Simulation summary

- Rh3CaGe2 (P6/mmm, No. 191), -3% uniaxial strain along [0001]: DFT (PBEsol) (remark: doubtful: the k-mesh, or the interpolation on it, may be too coarse) density of states within about 0.2 eV of the Fermi level 0.311 states/eV per atom
- AuCu2Y3 (P4/mmm, No. 123): DFT (PBEsol) density 7.826 g/cm³, mean distance to the nearest neighbour 2.994 Å, lattice constant a 3.473 Å, lattice constant c 10.39 Å, mean distance from the Cu site to its 8 nearest neighbours 2.985 Å
- CdHg3Te4 (Pmn21): hybrid DFT (HSE06) calculated smallest direct gap 0.324 eV
- Al6Co (R-3m, No. 166): PET-OMat-S (machine-learned potential) (remark: without LO-TO splitting) highest zone-center phonon 345 cm-1
- Ge2SnTe4 (C2/m, No. 12), -2.4% biaxial strain in the (001) plane: LAK density of states within about 0.2 eV of the Fermi level 0.350 states/eV per atom
- Ni12Fe3Mn (P4/mmm, No. 123): PET-OMat-S (machine-learned potential) formation energy -0.1 eV/atom
- SnNiSe3 (C2/m, No. 12): r2SCAN+rVV10 hole mass (harmonic mean over directions) 1.689 m_e
- PbSn2S3 (I4/mmm, No. 139): r2SCAN+rVV10 volume 25 Å³/atom